orthorhombic ClScSe in Pmmn, #59 was studied in SG4, where its calculated band gap E_g equals 1.4 eV. Within r2SCAN meta-GGA, tetragonal MoO6Sc2 in P42/mnm, #136 (remark: doubtful: two programs disagree under PBEsol) is found to have an electron band mass of 3.41 mₑ. Within HSE06 hybrid DFT, the trigonal ordered Mg0.5Cd0.5S0.75Te0.25(11-20) surface in P3m1, #156 (slab thickness = 10.5 Å) is found to have an average nearest-neighbor distance of 2.490 Å, a film thickness t from the outermost nuclear positions of 9.778 Å and a shortest nearest-neighbor distance of 2.343 Å. Ta2WV3C6 in P-1 was studied in r2SCAN meta-GGA, where its density of states within about 0.4 eV of the Fermi energy equals 0.459 states/eV per atom.